First-principles data

## the reaction SiHN(C(CH3)(NCH(CH3)2))(CH(CH3)2)* → iPr-amd* + SiH* on Si-terminated NiSi2(111), iPr-amd: N,N'-diisopropylacetamidinate
harmonic transition-state theory on r2SCAN+rVV10//rev-vdW-DF2 results
remark: the same calculation in rev-vdW-DF2 missed its lab check on barriers; the saddle has no imaginary mode on a rigid slab; the saddle is mainly another motion than the bond's breaking
log10 of the forward rate constant in s⁻¹ at 200 °C: 4.1
log10 of the forward rate constant in s⁻¹ at 300 °C: 5.6
log10 of the forward rate constant in s⁻¹ at 400 °C: 6.6
log10 of the backward rate constant in site⁻¹ s⁻¹ at 300 °C and unit coverages: 4.4